Simulation summary

compound  system  method  remark  result
clean TiN(100) with adsorbed NH  0.86 intact molecules per nm²  rev-vdW-DF2  the same calculation in r2SCAN+rVV10 missed its lab check; the program warned about an electronic state; a bond of the surface opens  binding energy to the surface (negative if bound) -3.96 eV
butanal adsorbed on amorphous SiO2 with 2.1 OSiMe3 and 2.1 OH per nm²  0.69 intact molecules per nm²  r2SCAN+rVV10  not checked against measurements; one small patch, and a learned potential made the glass; the surface is metastable, as it has a lower form; at best metastable, as a reacted form is lower in r2SCAN+rVV10  binding energy to the surface (negative if bound) -0.72 eV
SiCl3N(CH3)2(ads) on TaSi2(10-12) with Si termination  -  rev-vdW-DF2  this method missed its lab check  ΔE_ads (negative for stable adsorption) -0.73 eV; E_f vs. CH4(g), NH3(g), SiH4(g), HCl(g) and H2(g) -1.82 eV
SiH2 adsorbed on bare Rh(111)  coverage 1.01 per nm², intact  r2SCAN+rVV10 in VASP  this method missed its lab check; partly dissociated, with a bond stretched by over 18%; at best metastable, as a reacted form is lower in r2SCAN+rVV10  binding energy to the surface (negative if bound) -4.78 eV
β-phase Si3N4(0001) with 6.0 OH and 6.0 NH per square nanometre and CO2 adsorbed on it  0.67 intact molecules per nm²  HSE06-D3//r2SCAN+rVV10  not checked against measurements; the surface is metastable, as it has a lower form  binding energy to the surface (negative if bound) -0.27 eV
tricarbonyl(1,3-cyclohexadiene)ruthenium adsorbed on bare θ-TaN(0001), ending in Ta  1.12 intact molecules per nm²  r2SCAN+rVV10  this method missed its lab check; the surface is metastable, as it has a lower form  binding energy to the surface (negative if bound) -8.22 eV
F(ads) on bare Cu(100), atomic adsorption  0.99/nm² coverage  RPBE  the same calculation in r2SCAN+rVV10 missed its lab check  binding energy to the surface (negative if bound) -3.81 eV; adsorption energy using one-half the total energy of free F2 as the zero -2.82 eV
MoO2Cl2 on the mono-H-terminated diamond(100)-(2×1) surface, one H per dimer atom  0.99 intact molecules per nm²  ωB97M-V//r2SCAN+rVV10  not checked against measurements  binding energy to the surface (negative if bound) -0.44 eV
MoF6 adsorbed on bare Cu2O(111)  coverage 0.81 per nm², intact  rev-vdW-DF2//r2SCAN+rVV10  not checked against measurements; partly dissociated, with a bond stretched by over 18%; the gap nearly closes, so it's sensitive to the cell and method; distant slab atoms move, so it may depend on the cell's size; the surface is metastable, as it has a lower form  binding energy to the surface (negative if bound) -1.49 eV
benzene adsorbed on bare monoclinic ZrO2(-111)  0.75 intact molecules per nm²  r2SCAN+rVV10  -  binding energy to the surface (negative if bound) -0.90 eV
NF3(ads) on a-Al2O3, OH site density 7.2 /nm²  0.90 intact molecules per nm²  rev-vdW-DF2//r2SCAN+rVV10  not checked against measurements; one small patch, and a learned potential made the glass; the surface is metastable, as it has a lower form  binding energy to the surface (negative if bound) -0.27 eV
XeF2 on Ru(0001)-(1×1)-H with H in fcc hollow sites  0.99 intact molecules per nm²  rev-vdW-DF2  not checked against measurements; at best metastable, as a reacted form is lower in r2SCAN+rVV10  binding energy to the surface (negative if bound) -0.23 eV